Cd3SnSe4 (I-42m) / AM05 / calculated band gap 1.1 eV